{"compound": "FeCoPt", "space_group": "P63/mmc", "method": "DFT-LDA", "density of states within about 0.2 eV of the Fermi level [states/eV per atom]": 0.574, "spin polarisation near the Fermi level [%]": -47.26, "largest spin moment on one atom [μB]": 2.669}
{"compound": "Ni2SSe2", "space_group": "R-3m", "method": "r2SCAN+rVV10", "density of states within about 0.2 eV of the Fermi level [states/eV per atom]": 0.620}
{"compound": "Na₂ScTiO₄", "space_group": "P2/m", "method": "GGA-PBEsol", "remark": "doubtful", "density of states within about 0.2 eV of the Fermi level [states/eV per atom]": 0.370}
{"compound": "Ta₂CoAl₃", "space_group": "R3̄m", "method": "LAK", "density of states within about 0.2 eV of the Fermi level [states/eV per atom]": 0.733}
{"compound": "ReFe₂Si₃", "space_group": "Cmmm", "method": "HSE12s", "density of states within about 0.2 eV of the Fermi level [states/eV per atom]": 0.295, "spin polarisation near the Fermi level [%]": -2.60, "largest spin moment on one atom [μB]": 2.889}
{"compound": "ScZnAlSn", "space_group": "Pmmm", "method": "HSE12s", "density of states within about 0.2 eV of the Fermi level [states/eV per atom]": 0.395, "mean Fermi velocity [10⁵ m/s]": 6.100, "shear modulus (Hill average) [GPa]": 41.64, "Young's modulus (Hill average) [GPa]": 105.5, "Poisson's ratio (Hill average)": 0.267, "longitudinal speed of sound in a polycrystal [km/s]": 4.837}
{"compound": "UNi₄Al", "space_group": "F4̄3m", "system": "+1% biaxial strain in the (001) plane", "method": "LDA+SOC", "density of states within about 0.2 eV of the Fermi level [states/eV per atom]": 1.299, "energy relative to the unstrained cell [meV/atom]": 1.846, "mean in-plane stress, positive in tension [GPa]": 2.249}
{"compound": "Al₄NPSb₂", "space_group": "R3m", "method": "GGA-PBEsol", "density of states within about 0.2 eV of the Fermi level [states/eV per atom]": 0.188}
{"compound": "CaLaSn₄", "space_group": "F4̄3m", "method": "PBEsol+D3(BJ)", "remark": "doubtful", "density of states within about 0.2 eV of the Fermi level [states/eV per atom]": 0.754}
{"compound": "BaSrRhGe", "space_group": "R3m", "system": "-1% biaxial strain in the (0001) plane", "method": "GGA-PBEsol", "density of states within about 0.2 eV of the Fermi level [states/eV per atom]": 1.087, "energy relative to the unstrained cell [meV/atom]": 2.075, "mean in-plane stress, positive in tension [GPa]": -0.893}
{"compound": "NbNi₅", "space_group": "F4̄3m", "system": "at 3 GPa", "method": "r²SCAN", "density of states within about 0.2 eV of the Fermi level [states/eV per atom]": 0.703}
{"compound": "YCo₂As₂", "space_group": "I4/mmm", "method": "GGA-PBEsol", "density of states within about 0.2 eV of the Fermi level [states/eV per atom]": 0.475, "spin polarisation near the Fermi level [%]": -10.54, "largest spin moment on one atom [μB]": 0.700, "magnetocrystalline anisotropy per volume (positive for an easy axis) [MJ/m³]": 0.841, "orbital moment of the most magnetic element [μB]": 0.044}
{"compound": "VSi", "space_group": "P213", "method": "HISS", "density of states within about 0.2 eV of the Fermi level [states/eV per atom]": 0.288}
{"compound": "Sc₅Ag₄Zn", "space_group": "P4/mmm", "system": "-3% uniaxial strain along [110]", "method": "r2SCAN+SOC", "density of states within about 0.2 eV of the Fermi level [states/eV per atom]": 0.725}
{"compound": "SrPd₅Ga₂", "space_group": "Immm", "system": "+2.4% biaxial strain in the (100) plane", "method": "r2SCAN+D3(BJ)", "density of states within about 0.2 eV of the Fermi level [states/eV per atom]": 0.302}
{"compound": "NbMo₂Se₂Te₄", "space_group": "P3m1", "method": "r²SCAN", "density of states within about 0.2 eV of the Fermi level [states/eV per atom]": 0.488}
{"compound": "Sr₆Al₂O", "space_group": "Fm3̄m", "method": "HSE", "density of states within about 0.2 eV of the Fermi level [states/eV per atom]": 1.025, "elastic constant C11 [GPa]": 21.27, "elastic constant C12 [GPa]": 31.92, "elastic constant C44 [GPa]": 23.30}
{"compound": "PbSiC₂", "space_group": "Pmm2", "system": "at 1.5 GPa", "method": "r2SCAN+rVV10", "density of states within about 0.2 eV of the Fermi level [states/eV per atom]": 0.305}
{"compound": "Ba₂YZrO₆", "space_group": "C2/m", "system": "at 5 GPa", "method": "GGA-PBEsol", "remark": "doubtful: the average over energy may be far from the value at the Fermi level itself, and can even change the other way", "density of states within about 0.2 eV of the Fermi level [states/eV per atom]": 1.049}
{"compound": "Pd₇Pb", "space_group": "Fm3̄m", "method": "DFT-LDA", "density of states within about 0.2 eV of the Fermi level [states/eV per atom]": 1.226, "shear modulus (Hill average) [GPa]": 47.80, "Young's modulus (Hill average) [GPa]": 132.9, "elastic constant C11 [GPa]": 234.5, "elastic constant C12 [GPa]": 184.6, "elastic constant C44 [GPa]": 73.76}
{"compound": "Mn₂IrRu₂PtAl₂", "space_group": "P4̄m2", "method": "HSE", "density of states within about 0.2 eV of the Fermi level [states/eV per atom]": 0.515, "spin polarisation near the Fermi level [%]": 67.19, "largest spin moment on one atom [μB]": 4.039}
{"compound": "Zr₂V₂Ge₃", "space_group": "C2/m", "method": "GGA-PBEsol", "density of states within about 0.2 eV of the Fermi level [states/eV per atom]": 0.584}
{"compound": "Si₃W₂C₂N₃", "space_group": "R3m", "system": "at 16 GPa", "method": "r2SCAN+rVV10", "density of states within about 0.2 eV of the Fermi level [states/eV per atom]": 0.184}
{"compound": "Sr4AuHg3", "space_group": "Pmm2", "method": "r²SCAN", "density of states within about 0.2 eV of the Fermi level [states/eV per atom]": 0.791, "shear modulus (Hill average) [GPa]": 10.34, "Young's modulus (Hill average) [GPa]": 28.03, "Poisson's ratio (Hill average)": 0.355, "longitudinal speed of sound in a polycrystal [km/s]": 2.503, "transverse speed of sound in a polycrystal [km/s]": 1.187}